First-principles data

crystal, case, method, newly formed Si–H bond distance in the product state [angstrom]
(111) surface of silicon with every outermost atom terminated by a single hydrogen atom, "etch step (*Si)GeHCl2 → *SiH + GeCl2(g) (GeCl2 leaving), A_cell = 1.15 nm²", r²SCAN+rVV10, 1.50